NbAl₃ [No. 139], Clᵢ diffusion, in the fastest direction, within the (001) plane / r2SCAN+rVV10 + harmonic transition-state theory on rescaled r2SCAN geometries and vibrations (remark: not checked against measurements; most of the impurity would be trapped at vacancies, so a measured diffusivity would be lower) / log10 diffusivity (m²/s, T = 100 °C): -16.1 / log10 diffusivity (m²/s, T = 400 °C): -12.0 / log10 diffusivity (m²/s, T = 800 °C): -10.1 / activation energy for diffusion from the Arrhenius slope at 400 °C: 0.69 eV / log10 D_0 (D_0 in m²/s, T = 400 °C): -6.9
hydroxylated m-HfO₂(-111) slab with 2.3 singly coordinated and 2.3 bridge-bonded OH groups per nm² of surface, F atom (bonded to S; 2.4 Å above the adsorbate-free surface's top heavy atom; one of 2 alike) of intact adsorbed SF4, coverage 0.76 per nm² / r2SCAN+rVV10 (remark: partly dissociated, with a bond stretched by over 18%; at best metastable, as a reacted form is lower) / F-S bond distance: 1.60 Å
HCl-modified α-MoO₃(010) (1.5 molecules/nm² adsorbed on the bare surface), removal of one surface atom as H2O(g), 1.29 nm² cell / HSE06//r2SCAN+rVV10 (remark: not checked against measurements; an upper bound; the slab may be too thin) / removal energy at the easiest site found, with any ligands taken from the surface: 1.17 eV
diamond cubic Si, Clᵢ-C_Si, net spin 1 μB at charge 0 and 0 μB at charge -1, in a metastable form at charge -1 / DD-r2SCAN (remark: one charge would lose its carrier to a band; such barriers missed their lab check, and real ones can be far lower) / ΔE_b for electron capture, q = 0 (classical, from potential energy curves along the configuration coordinate): 0.05 eV / Marcus activation energy for electron capture by the defect in charge state 0: 0.05 eV